Computed values

Compound; Symmetry; Method; Result
cubic Fr2AgCmF6; Fm-3m, #225; r2SCAN shifted to the HSE06 gap; "refractive index at long wavelengths 1.60; electronic permittivity 2.57; refractive index at 589 nm 1.62; Abbe number 65; onset of direct absorption at 1 per μm 5.18 eV; calculated onset above band gap 0.82 eV"
monoclinic Ni3 Pt2 Ta2; C2/m, #12; r²SCAN; "elastic constant (C11) 408 GPa; elastic constant (C12) 212 GPa; elastic constant (C13) 179 GPa; elastic constant (C22) 325 GPa; elastic constant (C23) 244 GPa; elastic constant (C33) 306 GPa"
hexagonal Al3 C3 Tm1; P6_3/mmc, #194; r²SCAN; volume 12.2 Å³/atom
tetragonal La2 Pt4 Si3 Sn1; P-4m2, #115; r²SCAN; resistivity times mean free path along worst axis 33.6 ×10⁻¹⁶ Ω m²